DFT results

Task: estimate the PBEsol ΔSCF on r2SCAN+rVV10 geometries result for a C atom (in C2H6N; bonded to 3 H and N; one of 2 alike) of reacted Ta(NMe2)5 (split into C8H24N4Ta (on Ru) and C2H6N (on Ru)) on adsorbate-free Ru(0001) (coverage 0.99 per nm²) (remark: not checked against measurements; other products may be lower).
Answer: core-level C 1s binding-energy shift (relative to C bonded to 3 H and N in gaseous Ta(NMe2)5, after adding the adsorbate-free surface's work function) -0.19 eV

Task: estimate the HSE06 ΔSCF on r2SCAN geometries result for N_C–Si_C in 4H-SiC (space group P63mc) (4H polytype, charge -1, on the C site with 4 Si at 1.89 Å and the C site with 4 Si at 1.88 to 1.90 Å, atom: C with 4 Si at 1.85 to 1.90 Å, 3.0 Å from the defect) (remark: such values missed their lab check).
Answer: core-level C 1s binding-energy shift (relative to the same site in the perfect crystal) -0.87 eV and core-level C 1s binding-energy shift (relative to the mean over C's sites in the perfect crystal) -0.89 eV

Task: estimate the HSE06 ΔSCF on r2SCAN+rVV10 geometries result for a C atom (bonded to 3 H and In; one of 3 alike) of intact adsorbed InMe3 on AlN(10-10), with one NH2 on each top Al and one H on each top N (coverage 1.08 per nm²) (remark: not checked against measurements).
Answer: core-level C 1s binding-energy shift (relative to C bonded to 3 H and In in gaseous InMe3) -1.87 eV

Task: estimate the PBEsol ΔSCF on r2SCAN+rVV10 geometries result for a C atom (bonded to O and Mo, and to Pt of the surface; one of 3 alike) of intact adsorbed Mo(CO)6 on adsorbate-free Pt(111) (coverage 0.94 per nm²) (remark: not checked against measurements; at best metastable, as a reacted form is lower).
Answer: core-level C 1s binding-energy shift (relative to C bonded to O and Mo in gaseous hexacarbonylmolybdenum, after adding the adsorbate-free surface's work function) -1.52 eV

Q: What does RPBE ΔSCF on r2SCAN+rVV10 geometries give for a C atom (bonded to H and 2 C, and to W of the surface; one of 2 alike) of intact adsorbed PhSH on bare W(110) (coverage 0.88 per nm²) (remark: not checked against measurements; at best metastable, as a reacted form is lower)?
A: The core-level C 1s binding-energy shift (relative to C bonded to H and 2 C in gaseous PhSH, C-C 1.39 Å, the higher in binding energy of 2 such, after adding the adsorbate-free surface's work function) is -1.60 eV.

Q: What does HSE06 ΔSCF on r2SCAN+rVV10 geometries give for a C atom (in CH5GaN; bonded to 3 H and Ga) of the adsorbed product of the step N-GaMe2* + NH3 → N-GaMe(NH2)* + CH4 (earlier: GaMe3 binds at N-H and loses Me as CH4) on (10-10) surface of GaN with one NH2 group bound to each outermost gallium atom and one hydrogen atom to each outermost nitrogen atom (coverage 1.01 per nm²) (remark: not checked against measurements; the product may have lower forms)?
A: The core-level C 1s binding-energy shift (relative to C bonded to 3 H and Ga in gaseous GaMe3) is -1.38 eV.

Task: estimate the r2SCAN ΔSCF on HSE06 geometries result for a C atom (bonded to 1 C at 1.55 Å and 3 Si at 1.89 to 1.94 Å; bonded to the added C; 1.3 Å into the 4H-SiC from the interface) at C on Si's site (charge -1; spin moment 1 μB; 2.3 Å into the 4H-SiC from the interface) in a stack of SiO2/4H-SiC(1-100) interface (remark: atoms' shifts narrowly missed their lab check; one small model of the interface; the mean of any spin-split line).
Answer: core-level C 1s binding-energy shift (relative to the mean line inside the 4H-SiC without the defect) 0.22 eV

Q: What does PBEsol ΔSCF on r2SCAN+rVV10 geometries give for a C atom (bonded to 3 H and In; one of 2 alike) of intact adsorbed InMe3 on pristine am-Al2O3 surface (coverage 0.90 per nm²) (remark: not checked against measurements; one small patch, and a learned potential made the glass; partly dissociated, with a bond stretched by over 18%; at best metastable, as a reacted form is lower)?
A: The core-level C 1s binding-energy shift (relative to C bonded to 3 H and In in gaseous InMe3) is 0.17 eV.

Q: What does HSE06 ΔSCF on r2SCAN+rVV10 geometries give for a C atom (in C5H7O2; bonded to 3 H and C; one of 2 alike) of reacted acetylacetone (enol) (split into C5H7O2 (on Zr) and H (on O)) on monoclinic ZrO2(001) hydroxylated to 7.5 bridged OH groups/nm² (coverage 0.93 per nm²) (remark: not checked against measurements; other products may be lower)?
A: The core-level C 1s binding-energy shift (relative to C bonded to 3 H and C in gaseous Hacac, a mean over 2 such atoms) is -1.23 eV.

Task: estimate the HSE06 ΔSCF on r2SCAN+rVV10 geometries result for a C atom (bonded to 3 H and Al; one of 2 alike) of intact adsorbed AlMe2Cl on hydroxylated (001) surface of anatase TiO2 with 4.7 terminal OH groups per nm² (coverage 0.78 per nm²) (remark: not checked against measurements; the real surface's full reconstruction is left out; at best metastable, as a reacted form is lower).
Answer: core-level C 1s binding-energy shift (relative to C bonded to 3 H and Al in gaseous AlMe2Cl) -1.55 eV

Q: What does HSE06 ΔSCF on r2SCAN+rVV10 geometries give for a C atom (in C5H5Co; bonded to H, 2 C and Co; one of 5 alike) of the adsorbed product of the step O-H* + CoCp2 → O-Co(C5H5)* + CpH on hydroxylated monoclinic HfO2(-111), with 2.3 terminal OH and 2.3 bridging OH per nm² (coverage 0.76 per nm²) (remark: not checked against measurements; the product may have lower forms; less sure, as electrons probably drifted into a level that the hole pulls down; functionals disagree widely)?
A: The core-level C 1s binding-energy shift (relative to C bonded to 4 H in gaseous CH4) is -1.47 eV.

Q: What does PBEsol ΔSCF on r2SCAN+rVV10 geometries give for a C atom (bonded to H and 2 C, and to Ru of the surface; one of 2 alike) of intact adsorbed RuCp2 on clean RuAl(110) slab (coverage 1.00 per nm²) (remark: not checked against measurements; partly dissociated, with a bond stretched by over 18%; at best metastable, as a reacted form is lower)?
A: The core-level C 1s binding-energy shift (relative to C bonded to H, 2 C and Ru in gaseous RuCp2, after adding the adsorbate-free surface's work function) is -1.37 eV.